Calculated properties

Calculations on cubic indium monophosphide [F-43m] with HSE06 yield a calculated minimum vertical gap between the valence and conduction bands of 1.42 eV. As measured, InP (F-43m) has a band gap of 1.35 eV (300 K). With r2SCAN+U, we obtain for monoclinic iron(III) arsenate a calculated minimum vertical gap between the valence and conduction bands of 2.97 eV. Calculations on PdZrF6 [R-3] with HSE06 yield a calculated minimum vertical gap between the valence and conduction bands of 4.40 eV. Calculations on RbBi4Se7 [C2/m] with HSE06 yield a calculated minimum vertical gap between the valence and conduction bands of 1.44 eV.